Simulation summary

With hybrid DFT (HSE06), we obtain for Pd5CdAs [No. 123] a volume per atom of 16.1 A^3/atom. Calculations on Ag5Pt [No. 187] with hybrid DFT (HSE06) (remark: doubtful: it includes the strain energy of another functional's geometry) yield a formation energy from the elements of -0.02 eV/atom. With hybrid DFT (HSE06), we obtain for Ag2AuPt [No. 160] a density of states within about 0.2 eV of the Fermi energy of 0.273 states/eV per atom and a ⟨vF⟩ of 11.57 10⁵ m/s. Calculations on ZnPdCa2P2 [No. 187] with DFT (PBEsol) yield a product of resistivity and electron mean free path in the ab plane of 17.35 10⁻¹⁶ Ω m², a c-axis resistivity scaling figure of merit (ρ0λ) of 33.58 10⁻¹⁶ Ω m², a νH of 0.297, an isotropic aggregate VP of 4.968 km/s, an isotropic aggregate VS of 2.670 km/s and a θD from the mean sound velocity of 329.6 K. With DFT (r2SCAN), we obtain for AuNa2As [No. 63] (remark: without LO-TO splitting) an ω_max(Γ) of 232 cm-1. Calculations on GaCd2AgTe4 [No. 121] with mBJ yield a me* of 0.14 m_0. With vdW-DF-cx, we obtain for BiRbK2F6 [No. 146] a single-crystal elastic constant C44 of 10.29 GPa, a highest Γ-point phonon frequency of the simulation cell of 426.1 cm-1, an E_mix (ref. Rb3BiF6 and K3BiF6, both R3) of 3.314 meV/atom, a νH of 0.358, an isotropic aggregate VP of 3.406 km/s and an isotropic aggregate VS of 1.600 km/s. Calculations on AgAlSe2 [P-4m2] (+2.4% biaxial strain in the (001) plane, other dimensions held) with DFT (r2SCAN) yield a strain energy per atom of 10.50 meV/atom and a ⟨σ∥⟩ (tension positive) of 2.754 GPa. Calculations on In5As2Sb3 [No. 160] (+0.75% biaxial strain in the (11-20) plane) with hybrid DFT (HSE06) yield a calculated band gap of 0.00 eV. Experiment gives unstrained InAs0.4Sb0.6 (alloy, F-43m) an optical gap of 0.1 eV (298 K, approximate composition of gap minimum; may be raised by Moss-Burstein shift, optical absorption). With r²SCAN+rVV10, we obtain for MoBr6 [R-3] (at 4 GPa) a unit cell dimension a of 6.037 Å, a c-axis length of 16.60 Å, a D_calc of 5.471 g cm⁻³, an average nearest-neighbor distance of 2.444 Å, a minimum distance from Mo to its nearest neighbors of 2.444 Å and a longest Mo bond length in the first coordination shell of 2.444 Å. Calculations on hexagonal iron germanide (-1.5% biaxial strain in the (10-10) plane) with PBEsol+DMFT yield a largest local d moment surviving at long times in the paramagnet of 1.193 μ_B, a maximum short-time (τ = 0) d-shell moment of 2.005 μ_B and a mass enhancement m*/m of 2.784. With MS2, we obtain for Al2Pd2MgCa [No. 164] a density of states within about 0.2 eV of the Fermi energy of 0.404 states/eV per atom.